{"formula": "α-cristobalite SiO2(101) surface with 4.9 single silanol groups per nm²", "case": "surface Si atom (bonded to 3 O, and to Si of the adsorbate; 1.7 Å below the adsorbate-free surface's top heavy atom) beside reacted SiH2 (turned into H3OSi (with OH from the slab, on Si)), adsorbed at an areal density of 0.61/nm²", "xc": "r²SCAN on r²SCAN+rVV10 geometries", "remark": "other products may be lower", "Bader charge on Si in the ground state [e]": 2.20, "Bader charge of Si with the core hole (hole charge included) [e]": 2.17}
{"formula": "two-atom system of uncharged W and Bi in free space", "case": "lowest electronic state found, interaction energy divided by the bare nuclear Coulomb repulsion", "xc": "scalar-relativistic r²SCAN", "remark": "not checked against measurements; lacks spin-orbit coupling, which matters here", "screening function at an interatomic distance of 1.2 Å": 0.00208, "screening function at an interatomic distance of 1.3 Å": 0.00150, "screening function at an interatomic distance of 1.4 Å": 0.00107, "screening function at an interatomic distance of 1.5 Å": 0.000771, "screening function at an interatomic distance of 1.6 Å": 0.000538, "screening function at an interatomic distance of 1.8 Å": 0.000231}
{"formula": "TiO2 with a rutile-type crystal structure", "case": "epitaxial (001) film, -0.5% misfit strain, P42/mnm phase, ideal rutile frame with a ≤ b", "xc": "r²SCAN+rVV10", "remark": "this method missed its lab check; r2SCAN+rVV10 missed a lab check of how strain shifts anatase's soft mode; undoped rutile TiO2 comes out much too soft", "soft phonon frequency for polarization along a [cm⁻¹]": 123, "soft-mode frequency (E ∥ b) [cm⁻¹]": 123, "frequency of the c-polarised soft phonon [cm⁻¹]": 116, "soft-mode fraction of the ionic dielectric constant along a": 0.98, "soft-mode fraction of the ionic dielectric constant along b": 0.98, "relative weight of the soft mode in the phonon part of the permittivity (E ∥ c)": 1}
{"formula": "amorphous In-Ga-Zn oxide (In:Ga:Zn = 2:1:1)", "case": "O atom (bonded to 2 In and 1 Ga; 2.68 Å from the defect) at an O vacancy (charge 0; the missing O was bonded to 1 In, 1 Ga and 2 Zn; nearest metals In at 1.5 Å, Ga at 1.8 Å, Zn at 1.8 Å, Zn at 2.8 Å and Ga at 3.7 Å)", "xc": "HSE06 on r²SCAN geometries", "remark": "such values missed their lab check; a learned potential made the glass", "¹⁷O quadrupolar coupling constant C_Q [MHz]": 4.32}